DFT results

formula & symmetry & case & method & result & expt. \\
\hline
Ga2Al3P4As & Imm2 & - & HSE & longest center-to-vertex distance in the P coordination polyhedron 2.379 angstrom & - \\
TiZrS3Se & Pm & - & rVV10 & Γ-point frequency of the computational cell's topmost phonon branch 325.3 1/cm & - \\
Al$_{3}$NiSc$_{3}$Si$_{2}$ & P$\bar{6}$2m & - & MACE-MPA-0 (machine-learned potential) & enthalpy of formation -0.75 eV per atom & - \\
MnO & Cmc2$_{1}$ & -3% equibiaxial strain in (001) & HSE & computed energy gap 1.93 eV & unstrained MnO (Fm-3m): band gap 3.6 eV (298 K) \\
α-WO$_{3}$ & P4/ncc & uniaxial strain ε = -3% along [110] & HSE & computed E$_{g}$^dir 2.530 eV; strain energy per atom 9.607 meV per atom; σ$_{uniaxial}$ (tensile > 0) -8.070 GPa & unstrained WO3 (P21/c): smallest direct gap 3.5 eV (direct optical gap, photoelectrochemical) \\
SrGeSSe & P4/mmm & - & HSE & volume 25.6 A^3/atom & - \\
MgNi2In & P63/mmc & - & PBEsol+DMFT & computed energy gap 0.00 eV & - \\
NbIr3 & Pm-3m & +1% uniaxial strain along [110] & PET-MAD-S 1.6 (machine-learned potential) & lowest zone-centre optic mode frequency (negative when imaginary) 120.7 1/cm & - \\